crystal & symmetry & system & theory & remark & result \\
\hline
melt-quenched amorphous InGaZnO$_{4}$ (quench rate 270 K/ps) & - & In atom (bonded to 6 O; 3.85 Å from the defect) at an O vacancy with one H 4.6 Å away (charge +1; as H on metal; the missing O was bonded to 1 In and 3 Zn; the metals nearest to the vacant site are Zn at 1.9 Å, Zn at 2.3 Å, In at 2.6 Å, Zn at 2.9 Å and Ga at 3.2 Å) & r²SCAN & such values missed their lab check, which had only other elements; a learned potential made the glass; includes a lasting rearrangement of the glass & ¹¹⁵In quadrupolar coupling constant C_Q 253 MHz; asymmetry parameter of the nuclear quadrupole interaction 0.46 \\
α-cristobalite SiO2(101) with 4.9 single silanols per nm² & - & band of the O-H stretch of hydrogen-bonded OH bonded to Hf and Si (one mode per cell) at the reacting site after the step Ge-O-H* + HfCl4 → Ge-O-HfCl3* + HCl (earlier: GeCl4 binds at O-H and loses Cl as HCl, then H2O replaces the grafted group's Cl with OH, releasing HCl (three times)), 1.6 nm² cell & rev-vdW-DF2 & not checked against measurements; the product may have lower forms & per-cell infrared absorption intensity for light polarized normal to the surface 1.2 km/mol \\
ordered Hf$_{0.5}$Zr$_{0.5}$O$_{2}$ & Pc & oxygen divacancy (V$_{\mathrm{O}}$–V$_{\mathrm{O}}$), on the O site with 2 Hf + 1 Zr neighbours at a mean 2.11 Å and the O site with 2 Hf + 2 Zr neighbours at a mean 2.19 Å, net spin 0 μB at charge +2 and 1 μB at charge +1 & r²SCAN & a lower electronic state was found; such values missed their lab check & Franck–Condon shift d$_{FC}$ in charge state +2, from the geometry of charge state +1 1.12 eV; S$_{HR}$ in charge state +2, from the geometry of charge state +1 40; 1D effective phonon energy ħΩ, charge +2, +2/+1 CCD 23 meV; Franck–Condon shift d$_{FC}$ in charge state +1, from the geometry of charge state +2 1.11 eV; S$_{HR}$ in charge state +1, from the geometry of charge state +2 39; 1D effective phonon energy ħΩ, charge +1, +2/+1 CCD 23 meV \\
beta-Ga2O3 & C2/m & Be on Ga's site next to a vacancy of O, in its lowest form at each charge & r²SCAN & its two charges lie on unlike sites or axes; not checked against measurements & transition level ε(−/+) measured from the VBM 2.64 eV; ∂(ε(+1/-1) − E$_{VBM}$)/∂P 7 meV/GPa; ∂(E$_{CBM}$ − ε(+1/-1))/∂P 38 meV/GPa \\
Ta(NtBu)(NEt2)3 adsorbed on hydroxylated wurtzite ZnO(0001), with 5.6 bridging OH per nm² & - & coverage 0.69 per nm², intact & r²SCAN+rVV10 & partly dissociated, with a bond stretched by over 18%; the slab has an unscreened polarization field; a bond of the surface opens & E$_{def}$,surf 1.64 eV; deformation energy of the adsorbate 2.64 eV; interaction term of the adsorption energy, with adsorbate and surface in their deformed geometries -6.57 eV; nonlocal correlation contribution to the adsorption energy (dispersion) -1.27 eV \\
ZnO:Mo (P63mc, [Mo] = 2.6×10²¹ cm⁻³, 6.25% of Zn sites) & - & neutral dopant array, unrelaxed cell (undoped r2SCAN lattice), site symmetry m, SOC off & HSE06 on r²SCAN geometries & not checked against measurements; another form is close in energy, and other methods may prefer it & calculated mean E − E$_{VBM}$ of the lowest majority-spin Mo d level in the gap 1.33 eV; calculated bottom of the lowest majority-spin Mo d level in the gap (above the valence band edge) 1.20 eV; calculated top of the lowest majority-spin Mo-d gap state relative to the VBM 1.47 eV; percentage occupation of the lowest majority-spin Mo d-derived level in the band gap 100 %; share on Mo of the lowest majority-spin Mo d level in the gap 74 % \\
reaction HI* → H* + I* on Ru(0001) precovered with 1.9 chd per nm² & - & 1.59 nm² cell, chd: 1,3-cyclohexadiene & rev-vdW-DF2 & not checked against measurements & ΔE$_{rxn}$ (species adsorbed separately) -2.33 eV \\
Ta & P42/mnm & B migration by the interstitial mechanism, in the fastest direction, within the (001) plane & RPBE + harmonic transition-state theory on rescaled r²SCAN geometries and vibrations & the same calculation in r2SCAN missed its lab check on diffusivities & log10 of the diffusion coefficient in m²/s at 100 °C -19.2; log10 of the diffusion coefficient in m²/s at 400 °C -13.1; log10 of the diffusion coefficient in m²/s at 800 °C -10.3; Arrhenius activation energy E$_{a}$ of diffusion at 400 °C 1.00 eV; common logarithm of the diffusion frequency factor D₀ in m²/s at 400 °C -5.6 \\